At the r2SCAN level, Cu2KSe4Ta (space group #40) shows a density of 5.24 g/cm³, an energy above competing phases of -1 meV/atom and a cohesive energy of 4.20 eV/atom.
At the r²SCAN+U level, Pb2Cu(PO4)2 (space group C2/m) shows a density of 5.79 g/cm³ and an energy above competing phases of 5 meV/atom.